| compound | space group | system | theory | remark | result |
|---|---|---|---|---|---|
| alpha-BeO | - | Hf_Be center | r²SCAN | - | distance between Hf and its nearest neighbor O in the +2 charge state 1.90 Å; Δr(Hf) from the lattice site, q = +2 0.15 Å; distance between Hf and its nearest neighbor O in the +1 charge state 1.94 Å; Δr(Hf) from the lattice site, q = +1 0.24 Å; distance between Hf and its nearest neighbor O in the 0 charge state 2.01 Å; Δr(Hf) from the lattice site, q = 0 0.31 Å |
| SiH3F* → SiH2F* + H* on Ru/Si-terminated RuSi(110) with the CsCl structure | - | - | RPBE//rev-vdW-DF2 | not checked against measurements | ΔE of reaction with adsorbates at infinite separation 0.06 eV |
| gaseous ZrCl4(PMe3) | - | - | PBE0-D3(BJ) | - | Zr-Cl bond distance, center to ligand 2.359 Å; Zr-P bond distance, center to ligand 2.791 Å; intrinsic atomic orbital partial charge on the central zirconium 1.20 e; q(Zr) of the central atom from Bader analysis 2.37 e |
| Co at the coincidence interface of Cu(111) with C-terminated 3C-SiC(-1-1-1) | - | most stable site, one solute atom per 0.72 nm², matched at 13:9 surface cells, rotated by 13.9°, SiC strained by -1.4% and -1.4% | r²SCAN | an idealized interface, with no sites tried inside the SiC | nearest C neighbour distance from the Co solute 2.35 Å; nearest Si neighbour distance from the Co solute 2.43 Å; nearest Cu neighbour distance from the Co solute 2.44 Å; net Bader charge of the Co solute 0.38 e; Hirshfeld spin moment of the Co solute 1.75 μ_B; atomic volume of the Co solute (Voronoi) 11.2 Å3 |
| gas-phase dissociative ionization e⁻ + Ru(acac)(CO) → Ru(CO)⁺ + acac + 2 e⁻ | - | acac: acetylacetonato | r²SCAN-D4//ωB97X-D3(BJ) | not checked against measurements | minimum energy thermochemically required for the reaction at 0 K 11.68 eV |
| Re3B | Cmcm, orthorhombic | - | TASK | not checked against measurements; the lattice has imaginary phonons at 295 K in one or more functionals | combined area of the spin-up and spin-down Fermi surfaces 32.6 Å⁻²; vF (Fermi-surface average) 5.38 ×10⁵ m/s; electronic density of states at the Fermi energy, N(EF) 0.534 states/(eV atom) |
| formation of SiIN(C(CH3)(NCH(CH3)2))(CH(CH3)2)* and I* from SiI2N(C(CH3)(NCH(CH3)2))(CH(CH3)2)* on the NiSi(111) surface terminated by Ni and Si atoms | - | - | harmonic transition-state theory on RPBE//rev-vdW-DF2 | the surface itself rearranges; the saddle has no imaginary mode on a rigid slab; close to its periodic image, so may depend on the cell's size | log10(k_rev/s⁻¹) at 300 °C, per site at unit coverages 8.7 |
| HCN on Si-terminated RhSi(011) (MnP prototype, axes b < a < c) | - | - | RPBE//rev-vdW-DF2 | the same calculation in rev-vdW-DF2 missed its lab check on binding energies | adsorption free energy in the harmonic approximation at 200 °C and 10 Pa 0.76 eV; adsorption free energy in the harmonic approximation at 300 °C and 10 Pa 1.01 eV; adsorption free energy in the harmonic approximation at 400 °C and 10 Pa 1.26 eV |
| α-cristobalite SiO2(101) surface with 4.9 single silanol groups per nm² | - | I atom (in HfI3; bonded to Hf; accepting an H bond from O; one of 3 alike) of the adsorbed product of the step O-H* + HfI4 → O-HfI3* + HI, coverage 0.61 per nm² | r²SCAN on r²SCAN+rVV10 geometries | the product may have lower forms | ground-state Bader charge of I -0.54 e; Bader charge on I in the core-hole state, including the charge of the hole 0.13 e; extra electrons in the adsorbate's Bader volumes with the core hole relative to the ground state (overestimate of charge transfer) 0.15; CLS_max − CLS_min for I 3d5/2 over like atoms (initial state) 0.45 eV |
| gas-phase complex formed between MoCl5 and HN(CH3)2 before protolysis releases HCl and leaves Mo(N(CH3)2)Cl4 | - | doublet | ωB97X-D3(BJ) | - | ΔS with respect to the free reactants at 298 K and 1 bar -179.4 J/(mol K); sum of Hirshfeld atomic charges Σq over the fragment from reactant 1 -0.20 e; sum of atomic spin populations over the first reactant 0.99 |
| β-Si3N4 | P63/m, hexagonal | P_Si center, charge -1, P relaxed off the site, like an interstitial beside a vacancy, no free-carrier scattering, averaged over directions | r²SCAN + T-matrix and Boltzmann transport | this method missed its lab check on dopants that give free carriers; the defect's scattering is probably a little low; this method makes the pure crystal's conductivity far too high; a defect's relative effect may be much too large | defect concentration giving ΔκL/κL,0 = −10% at 300 K 8.9e+18 cm⁻³; defect concentration giving ΔκL/κL,0 = −50% at 300 K 1.4e+20 cm⁻³ |
| BN | F-43m, cubic | F_i center, charge +1, no free-carrier scattering, 1e20 defects/cm³ | HSE06 (partly with r²SCAN force constants) + T-matrix and Boltzmann transport | the same calculation in r2SCAN missed its lab check on dopants that give free carriers; the defect's scattering is probably a little low; from a small supercell, whose images affect the defect strongly | κL (300 K, boundary MFP 20 nm) 60.1 W/mK; κL (300 K, boundary MFP 100 nm) 158 W/mK; κL (300 K, boundary MFP 1000 nm) 315 W/mK |
| dissociation of adsorbed CH3CH(CH3)OH into adsorbed CH3CH(CH3)O and an adsorbed H atom on Al-terminated γ-TiAl(110) | - | - | harmonic transition-state theory on r²SCAN+rVV10//rev-vdW-DF2 | the same calculation in rev-vdW-DF2 missed its lab check on barriers; the slab's lower magnetic state isn't used | lg(k_fwd/s⁻¹) at 200 °C 9.9; lg(k_fwd/s⁻¹) at 300 °C 10.4; lg(k_fwd/s⁻¹) at 400 °C 10.8; log10(k_rev/s⁻¹) at 300 °C, per site at unit coverages -0.9; log10 γ at 300 °C, γ = reaction probability per gas-surface collision 0.0 |
| O_i in low-density a-InGaZnO4 (ρ = 5.24 g/cm³) | - | at a site where it rests at charge 0 as a peroxide ion, with O bonded to Ga at 1.86 Å, In at 2.18 Å, and O bonded to Zn at 2.02 Å, In at 2.18 Å, Fermi level at the conduction band minimum, against ½O2 | HSE06 (relaxed in HSE06) | a learned potential made the glass; not checked against measurements, and a related check on crystals missed; one site in one model | E^f (q = 0) 0.82 eV; E^f (q = -1) 0.27 eV; E^f (q = -2) -1.06 eV |
| wurtzite AlN | - | Pd_Al center, neutral, 3 unpaired electrons, 1e20 defects/cm³, averaged over directions | HSE06 (partly with r²SCAN force constants) + T-matrix and Boltzmann transport | the same calculation in r2SCAN missed its lab check; leaves out scattering by the defect's spin or reorientation | κL (300 K, boundary MFP 20 nm) 29.2 W/mK; κL (300 K, boundary MFP 100 nm) 60.1 W/mK; κL (300 K, boundary MFP 1000 nm) 91.4 W/mK |
| the gas-phase dissociative electron attachment e⁻ + PH2F → PH2 + F⁻ | - | - | r²SCAN-D4//ωB97X-D3(BJ) | not checked against measurements | minimum energy thermochemically required for the reaction at 0 K 1.32 eV |
| BPSG dielectric containing three boron and two phosphorus atoms per 14 silicon atoms (represented by Si28B6P4O75) | - | reaction B-O + HF → B-F + H-O of one molecule with one B-O bond, at one 1.36 Å bond picked as typical, with the attacked B bonded to 3 O, and the leaving O to 1 B and 1 Si at an angle of 124° to the bond, before the molecule comes | r²SCAN+rVV10 | the glass is a bond-switching model | Bader charge on the attacked B atom 2.43 e; net atomic charge of the leaving O from Bader analysis -1.62 e |
| gaseous CF2ClBr | - | name: bromochlorodifluoromethane | ωB97M-V//ωB97X-D3(BJ) | - | weight of Br-centered 4p orbitals in the vertical-ionization hole orbital 80 %; weight of Cl-centered 3p orbitals in the vertical-ionization hole orbital 19 %; rms radius of the hole orbital for vertical ionization 1.7 Å |
| Sb_Sc in Al3Sc(111) (Al/Sc-terminated, site depth 2.6 Å) | - | Sb relaxes off the site | rev-vdW-DF2 | this method missed its lab check on pure metals | substitutional incorporation energy (Sb source: gaseous SbH3 minus 3/2 H2, Sc sink: crystalline Sc) 1.11 eV; solute segregation energy (zero at the corresponding site 4.9 Å deep, negative where this site is more stable) -1.15 eV |
| gaseous IrMeCl2 | - | name: dichloro(methyl)iridium | B2GP-PLYP-D3(BJ)//ωB97X-D3(BJ) | not checked against measurements; a ground state's spin is unsure | IP_ad 9.27 eV |
| reaction AlH(acac)* → Al(acac)* + H* on Al/Ni-terminated NiAl(110) | - | acac: acetylacetonate | r²SCAN+rVV10//rev-vdW-DF2 | the same calculation in rev-vdW-DF2 missed its lab check | forward activation barrier from the adsorbed reactant 0.12 eV |
| CO2 adsorbed on Rh(111) | - | - | detailed balance with unit sticking on optB88-vdW//rev-vdW-DF2 | the same calculation in rev-vdW-DF2 missed its lab check on binding energies | log10 of the rate constant for desorption in s⁻¹ at 200 °C 11.7; log10 of the rate constant for desorption in s⁻¹ at 300 °C 11.9; log10 of the rate constant for desorption in s⁻¹ at 400 °C 12.1 |
| romarchite (SnO) | - | Vac_O-Vac_Sn, charge 0, atom: Sn with 4 O at 2.09 to 2.32 Å, 3.8 Å from the defect | HSE06 ΔSCF on r²SCAN geometries | such values missed their lab check, which had only other elements | Sn 3d core-level binding energy shift from the defect-free crystal -0.24 eV |
| AlAs | F-43m, cubic | (111) intrinsic stacking fault, with 10×10²⁰ free electrons per cm³ | r²SCAN | - | dilatation normal to the fault plane 0.018 Å |